PBEsol run on Al₅GaAs₆ (Pmm2, orthorhombic), neutral arsenic vacancy (site 2 of 4), 24-atom cell, from the pure elements finished: defect formation enthalpy ΔHf = 3.61 eV
PBE run on Ni₂AsI, (11-20) surface slab, about 8 Å thick (on the ordered crystal's own axes), with Br for the outermost I finished: work function = 5.19 eV
PBE run on magnesium metasilicate (MgSiO₃) (C2/m, monoclinic) finished: calculated minimum vertical band gap = 4.744 eV [experiment: MgSiO3 (enstatite, Pbca): band gap 8.8 eV (300 K, normal-incidence specular reflectance)]
HSE06@PBE run on Al₂CS (P3m1, trigonal) finished: calculated Eg = 2.57 eV
HSE06@PBE run on MoWS₂Te₂ (Cm, monoclinic), nanosheet, 1 layer finished: calculated minimum vertical band gap = 1.996 eV
PBE+D3(BJ) run on tantalum(IV) sulfide (TaS₂) (R-3m, rhombohedral), nanosheet, 1 layer finished: formation energy = -1.06 eV per atom
PET-OMat-S (machine-learned potential) run on AlIn7Ga4As12 (P1) finished: mean atomic volume = 27.1 Å³ per atom
PBE run on strontium nitride chloride (Sr₂NCl) (R-3m, rhombohedral), substitutional carbon impurity at the nitrogen site, 1 in 7 finished: net spin magnetic moment per cell = 0.999 μB, highest spin moment of any atom = 0.311 μB
PBE+D3(BJ) run on antimony(III) sulfide (Sb₂S₃) (C2/m, monoclinic), nanosheet, 2 layers finished: average nearest-neighbour interatomic distance = 2.508 angstrom, thickness between the outermost atoms = 15.63 angstrom, average interlayer spacing = 9.008 angstrom
PBE run on sphalerite (zinc(II) sulfide), (110) face, 9.6 Å film finished: average nearest-neighbour interatomic distance = 2.311 angstrom, separation of the film's two opposite outermost atomic planes = 7.956 angstrom, shortest interatomic distance = 2.275 angstrom
r²SCAN run on Nb₃Ta₃C₂B₄ (P-3m1, trigonal), substitutional chlorine impurity at the carbon site, 1 in 6 (remark: doubtful) finished: substitutional energy = 0.81 eV
PBEsol run on YLaH₂O₄ (Pm, monoclinic) finished: a-axis length = 4.341 angstrom, length of lattice vector b = 3.742 angstrom, c-axis length = 6.159 angstrom